amorphous In-Ga-Zn-O (In:Ga:Zn = 2:1:1), Zn atom (bonded to 4 O; 2.55 Å from the defect) at interstitial H (charge -1; as a hydroxyl; nearest metals In at 2.5 Å, Zn at 2.6 Å, Ga at 2.6 Å, In at 2.6 Å and In at 3.0 Å) by HSE06 on r2SCAN geometries (remark: such values missed their lab check; a learned potential made the glass; it may ionize in a larger cell; metals trap two of the electrons, and in HSE06 such forms are almost never as stable as charge +1; includes a lasting rearrangement of the glass) -> nuclear quadrupole coupling constant C_Q of ⁶⁷Zn -12.4 MHz
an adlayer of CH3C on Co/Si-terminated CoSi2(110), 1.21 nm² cell by rev-vdW-DF2 (remark: the surface itself rearranges; lies above a mixture of thinner and denser layers in rev-vdW-DF2) -> WF at 9.1 per nm² 3.77 eV, average Bader charge per adsorbate at a coverage of 9.1 nm⁻² -1.58 e
amorphous WO3 with 4.1 OH per nm² (a model of tungsten's native oxide), H2O adsorbed on a full inhibitor layer of butanethiol (bound by BuSH + OH* → C4H9S* + H2O; 4.1 per nm²), 1.46 nm² cell by transition-state theory on HSE06-D3(BJ)//r2SCAN+rVV10 (remark: r2SCAN+rVV10 missed its lab check on layers' densities and losses; one patch of a glass that a learned potential made) -> kB T² d ln k_des/dT for molecular desorption at 250 °C 0.30 eV, lg(k_des/s⁻¹), molecular desorption, T = 150 °C 11.2, lg(k_des/s⁻¹), molecular desorption, T = 250 °C 11.9, lg(k_des/s⁻¹), molecular desorption, T = 350 °C 12.4, lg(k_des/s⁻¹), molecular desorption, T = 450 °C 12.7
a-Al₂O₃ slab with 7.2 surface OH per nm², reaction BuNH2* → BuNH2 at a full inhibitor layer of butylamine (bound by BuNH2 + OH* → C4H10N* + H2O; 3.6 per nm²), in-plane cell area 1.11 nm² by HSE06-D3(BJ)//r2SCAN+rVV10 (remark: r2SCAN+rVV10 missed its lab check on layers' densities and losses; one patch of a glass that a learned potential made; other bonds change too; the slab has a lower form) -> reaction energy ΔE, products fully separated 1.10 eV
gas-phase dissociation AlMe2(NSi2H6) → AlMe2 + NSi2H6 by PBE0-D3(BJ)//ωB97X-D3(BJ) (remark: not checked against measurements) -> bond dissociation energy D_0 4.75 eV
amorphous Si3N4 with 4.3 NH2 and 4.3 NH per nm², reaction [C2H2N3]* + Hf(NMe2)4 → NMe2* + [C2H2N3]Hf(NMe2)3 (Hf(NMe2)4 = tetrakis(dimethylamido)hafnium) at a full inhibitor layer of 1,2,4-triazole (bound by triazole + NH2* → C2H2N3* + NH3; 3.4 per nm²), less one molecule per cell,, 1.16 nm² cell, gas at 10 Pa by transition-state theory on ωB97M-V//r2SCAN+rVV10 (remark: not checked against measurements; its edge-sharing tetrahedra may be unusually reactive; one patch of a glass that a learned potential made; the slab has a lower form; with estimated vibrations) -> base-10 logarithm of the unimolecular rate constant from the adsorbed state in s⁻¹ at 250 °C -6.0
Ru(101̄1) surface step *Ru(acac)2 + *H → *Ru(acac) + *Hacac, Hacac: acetylacetone (enol), acac: acetylacetonate by optB88-vdW//rev-vdW-DF2 (remark: the same calculation in rev-vdW-DF2 missed its lab check; only an estimate, as no saddle converged) -> activation barrier with respect to the separately adsorbed reactants 1.88 eV
the reaction MoO2I2(g) + 1/2 chd(g) → Mo(s) + 1/3 C6H6(g) + CO2(g) + 2 HI(g), chd: 1,3-cyclohexadiene by optB88-vdW//rev-vdW-DF2 (remark: this method missed its lab check, putting depositions too far uphill) -> reaction energy (electronic) 1.62 eV, Gibbs reaction energy at 200 °C, all gases at 1 bar each 0.33 eV, Gibbs reaction energy at 300 °C, all gases at 1 bar each 0.10 eV, Gibbs reaction energy at 400 °C, all gases at 1 bar each -0.12 eV
In-Zn-O in the amorphous phase (In:Zn at. ratio 1:3), Zn atom (neighbours O at 1.88, 1.99, 2.03 and 2.08 Å; nearest metal Zn at 2.94 Å; 3.68 Å from the defect) at an O vacancy (charge +2; the missing O was bonded to 4 In; nearest metals In at 2.2 Å, In at 2.5 Å, In at 2.6 Å, In at 2.6 Å and Zn at 2.9 Å) by HSE06 on r2SCAN geometries (remark: such values missed their lab check; a learned potential made the glass) -> nuclear quadrupole coupling constant C_Q of ⁶⁷Zn -24.1 MHz, asymmetry parameter of the nuclear quadrupole interaction 0.24
(101) face of alpha-cristobalite SiO₂ carrying 4.9 hydroxyls per square nanometre as single silanols, Hf atom (in C6H17HfN2Se; bonded to 2 N and Se, and to 2 O of the surface) of the adsorbed product of the step O-Hf(NEtMe)3* + H2Se → O-Hf(NEtMe)2(SeH)* + HNEtMe (earlier: Hf(NEtMe)4 binds at O-H and loses NEtMe as HNEtMe), surface coverage 0.61 nm⁻² by r2SCAN on r2SCAN+rVV10 geometries (remark: the product may have lower forms) -> ground-state QTAIM charge of Hf 2.35 e, Bader charge of Hf with the core hole (hole charge included) 2.33 e, number of electrons gained by the adsorbate on core-hole formation from Bader analysis, which overestimates the charge transfer 0.21
a-TiO₂ slab with 4.1 surface OH per nm², reaction O-H* + MoO2Cl2 → O-MoO2Cl* + HCl at a full inhibitor layer of butylphosphonic acid (bound by BuPO3H2 + OH* → PC4H10O3* + H2O; 3.4 per nm²), 1.46 nm² supercell, gas pressure 10 Pa by transition-state theory on HSE06-D3(BJ)//r2SCAN+rVV10 (remark: not checked against measurements; a higher saddle may lie on the way; an unconfirmed saddle; one patch of a glass that a learned potential made; with estimated vibrations) -> base-10 logarithm of the unimolecular rate constant from the adsorbed state in s⁻¹ at 400 °C -7.8
diamond (carbon), Li interstitial, [defect] = 1×10²⁰ cm⁻³, q = -1, ignoring scattering from mobile carriers by PBEsol (partly with r2SCAN force constants) + T-matrix and Boltzmann transport (remark: the same calculation in r2SCAN missed its lab check on dopants that give free carriers; from a small supercell, whose images affect the defect strongly) -> lattice contribution to thermal conductivity at 300 K including boundary scattering with Lb = 20 nm 63.3 W/(m·K), lattice contribution to thermal conductivity at 300 K including boundary scattering with Lb = 100 nm 171 W/(m·K), lattice contribution to thermal conductivity at 300 K including boundary scattering with Lb = 1000 nm 389 W/(m·K)